Calculations on a Si–vacancy defect pair (Si_Al–Vac_N) in AlN (charge +1, spin 1/2, about Cs symmetry, nucleus: N with 1 Si at 1.79 Å and 3 Al at 1.92 to 1.95 Å, 1.79 Å from the atom with the most spin, mean of 2 alike) with r2SCAN on HSE06 geometries (remark: in a test radical the isotropic part was over 25% off the all-electron value) yield an a_iso(¹⁴N) of 15.5 MHz and a ¹⁴N anisotropic hyperfine constant b (A∥ = a + 2b) of 2.11 MHz.
With r2SCAN on HSE06 geometries, we obtain for Ag substituting for Ti (Ag_Ti) in tetragonal O₃SrTi (charge -1, spin 1, about C1 symmetry, nucleus: Ti with 6 O at 1.84 to 2.06 Å, 3.9 Å from the atom with the most spin, mean of 3 alike) (remark: not checked against measurements; some of the distortion may be the host's own) a CQ(⁴⁷Ti) of -15.0 MHz.
With rev-vdW-DF2//r2SCAN+rVV10, we obtain for Pt(MeCp)Me3 adsorbed on Ge(100)-(2×1), with one Cl on each dimer atom (associative (non-dissociative) adsorption at 0.78 nm⁻²) (remark: not checked against measurements) an adsorbate binding energy Eb (more negative = stronger binding) of -0.45 eV.
Calculations on the etch step *Ga + *OH + HCl(g) + H2O(g) → *Ga-Cl + H2O(g) + H2O(g) (HCl turning OH into H2O, with H2O as the proton's relay) on GaAs(110):OH,H (one OH per top Ga, one H per top As) (periodic surface cell, 1.35 nm² in area) with RPBE//r2SCAN+rVV10 (remark: not checked against measurements; a higher saddle may lie on the way; a lower path may exist; the saddle covers only a later part of the step; the saddle covers only part of the step; the saddle may be that of another motion; the surface is metastable, as it has a lower form) yield an ETS − E_products(ads) of 0.66 eV.
Calculations on the band of the antisymmetric C-H stretch of CH3 bonded to O (4 modes per cell) at the reacting site after the step O-Hf(OMe)3* + H2S → O-Hf(OMe)2(SH)* + MeOH (earlier: Hf(OMe)4 monomer binds at O-H and loses OMe as MeOH) on α-cristobalite SiO₂(101) surface with 4.9 single silanol groups per nm² (computational cell 1.6 nm² in area) with GGA-PBEsol (remark: not checked against measurements; the product may have lower forms) yield an infrared band strength per cell for out-of-plane polarisation of 17 km/mol.
With HSE, we obtain for a N–Y defect pair (N_O–Y_Zr) in HfO₄Zr (space group No. 7) (polar orthorhombic phase, Hf and Zr in alternate (001) planes, charge +1, spin 1/2, on the O site with 2 Hf and 1 Zr at a mean 2.11 Å, about C1 symmetry, nucleus: Hf with 6 O at 2.07 to 2.29 Å and 1 N at 2.23 Å, 2.23 Å from the atom with the most spin) (remark: the isotropic part lacks core polarization) a principal component of A(¹⁷⁷Hf) with the smallest absolute value of 2.59 MHz, a ¹⁷⁷Hf principal hyperfine coupling constant (middle by magnitude) of 3.38 MHz and a largest-magnitude principal value of the ¹⁷⁷Hf hyperfine tensor of 15.0 MHz.
Calculations on NH2NH adsorbed on Mo(110) precovered with 1.7 C6H6 per nm² (1.75 nm² cell) with optB88-vdW//rev-vdW-DF2 (remark: the same calculation in rev-vdW-DF2 missed its lab check on clean surfaces) yield a ΔE_form (ref. NH₃(g) and H₂(g)) of -0.10 eV.
Calculations on AlSb (F-43m) with Cd replacing 3.12% of the Al atoms (5.4×10²⁰ cm⁻³) (without spin-orbit coupling, r2SCAN+rVV10 cell size and shape kept as before doping, periodically spaced neutral dopants) with HSE06 on r2SCAN geometries (remark: not checked against measurements) yield a valence band maximum minus Fermi energy for the pristine crystal with an equal number of holes in the rigid-band picture of 0.177 eV and a DOS(EF) of the pristine host under equivalent rigid-band hole doping of 4.6e+21 per eV per cm³.